{"compound": "LuCoSi", "space_group": "P6₃mc, no. 186", "method": "r2SCAN", "ρ [g/cc]": 8.90, "cohesive energy [eV atom⁻¹]": 5.16, "total DOS at the Fermi energy [per eV per atom]": 0.58}
{"compound": "MnFeCoSi", "space_group": "F-43m, no. 216", "method": "HSE06", "calculated band gap [eV]": 0.00}
{"compound": "IrSCl₃", "space_group": "C2, no. 5", "method": "DD-r2SCANH with spin-orbit coupling", "DD-r2SCANH minimum direct gap minus fundamental gap [eV]": 0.08}
{"compound": "Li2MnSnO4", "space_group": "I-4m2", "method": "r2SCAN+U", "ρ [g/cc]": 5.00, "decomposition energy ΔE_d (compound minus competing phases) [meV per atom]": 25}
{"compound": "HfOsAs", "space_group": "P-62m, no. 189", "system": "compare: mixture", "method": "LDA against the same mixture", "LDA energy relative to the mixture of competing phases [meV per atom]": 117}
{"compound": "NaPt₂BeB", "space_group": "Fdd2, no. 43", "method": "PBE", "net magnetic moment μ [μB per atom]": 0.00}
{"compound": "RbCrBr₃", "space_group": "C2/c, no. 15", "method": "r2SCAN+rVV10", "net magnetic moment μ [μB per atom]": 0.00}
{"compound": "Tl₂PbBr₄", "space_group": "I-42d, no. 122", "method": "HSE06", "calculated minimum vertical gap between the valence and conduction bands [eV]": 3.29}